DFT results

triclinic Fe3MnO24P6V2 (space group No. 1) was studied in r2SCAN+U, where its fully spin-polarised energy range at the top of the valence band equals 0.26 eV and its onset of opposite-spin states above the bottom of the conduction band equals 0.07 eV. Within r2SCAN+U+rVV10, monoclinic Cl6CrCsY (space group No. 5) is found to have a fully spin-polarised energy range at the top of the valence band of 2.44 eV and an onset of opposite-spin states above the bottom of the conduction band of 1.46 eV. Within r2SCAN+U, triclinic AgCrF6 (space group No. 2) is found to have a fully spin-polarised energy range at the top of the valence band of 0.40 eV and an onset of opposite-spin states above the bottom of the conduction band of 1.80 eV. Within r2SCAN+rVV10, orthorhombic CsHgPuS3 (space group No. 63) is found to have a fully spin-polarised energy range at the top of the valence band of 1.64 eV and an onset of opposite-spin states above the bottom of the conduction band of 0.29 eV. Within r2SCAN+rVV10, trigonal FMoTe3Ti (space group No. 156) is found to have a fully spin-polarised energy range at the top of the valence band of 0.11 eV and an onset of opposite-spin states above the bottom of the conduction band of 0.13 eV. monoclinic CsO16P5V2 (space group No. 7) was studied in r2SCAN+U, where its fully spin-polarised energy range at the top of the valence band equals 1.76 eV and its onset of opposite-spin states above the bottom of the conduction band equals 1.26 eV. Cs2La2PaSe6 (space group C2/m) was studied in r2SCAN+rVV10, where its fully spin-polarised energy range at the top of the valence band equals 1.82 eV and its onset of opposite-spin states above the bottom of the conduction band equals 0.08 eV. triclinic C12H24Cl2CuN4O18Sr2 (space group No. 2) was studied in r2SCAN+rVV10, where its fully spin-polarised energy range at the top of the valence band equals 0.28 eV and its onset of opposite-spin states above the bottom of the conduction band equals 0.57 eV. monoclinic FeO6Se2 (space group No. 14) was studied in r2SCAN+U, where its fully spin-polarised energy range at the top of the valence band equals 0.47 eV and its onset of opposite-spin states above the bottom of the conduction band equals 1.53 eV. cubic AgCeCs2I6 (space group No. 225) was studied in r2SCAN+U, where its fully spin-polarised energy range at the top of the valence band equals 0.28 eV and its onset of opposite-spin states above the bottom of the conduction band equals 0.90 eV. triclinic NiAu2(CN)8·8H2O (space group No. 2) was studied in r2SCAN+rVV10, where its fully spin-polarised energy range at the top of the valence band equals 0.21 eV and its onset of opposite-spin states above the bottom of the conduction band equals 0.12 eV. monoclinic K5O5Pu (space group No. 15) was studied in r2SCAN+U, where its fully spin-polarised energy range at the top of the valence band equals 0.92 eV and its onset of opposite-spin states above the bottom of the conduction band equals 0.38 eV.